First-principles data

When Li5Ni5Sn2O12 (C2, monoclinic) is calculated with r2SCAN+U, the shear modulus is 83 GPa and the Young's modulus is 209 GPa.